Computed values

silicon in Fd-3m, cubic, under uniaxial tension along [111], all other stress components relaxed by HSE06 on r²SCAN geometries (remark: the same calculation in r2SCAN missed its lab check) → ideal tensile strength estimated at the r2SCAN peak strain 22.4 GPa
Ge in Fd-3m, under a constant hydrostatic tension of 2 GPa, in tension along [100], other stresses relaxed, stress and strain counted from the hydrostatic state by HSE06 on r²SCAN geometries (remark: not checked against measurements; a rough estimate, from a coarse k-mesh) → ideal tensile strength estimated at the r2SCAN peak strain 16.5 GPa
tantalum in Im-3m, cubic, under uniaxial tension along [221], all other stress components relaxed by PBEsol (remark: the same calculation in r2SCAN missed its lab check; in r2SCAN an instability sets in before the peak) → tensile σ_ideal (first true-stress peak) 27.5 GPa
indium phosphide in F-43m, cubic, under uniaxial tension along [100], all other stress components relaxed by PBEsol (remark: the same calculation in r2SCAN missed its lab check) → tensile σ_ideal (first true-stress peak) 18.1 GPa
Re substituting for Mo at the Σ3 (111)[1-10] symmetric tilt grain boundary in bcc Mo, one Re atom per 0.17 nm² of boundary, pulled along its normal at 0 K with the lateral lattice held, 30-site bicrystal 4.5 Å across at its narrowest with boundaries 14 Å apart by r²SCAN (remark: not checked against measurements; usually a few % past an instability) → ideal tensile strength (ITS, max. normal stress) 37.7 GPa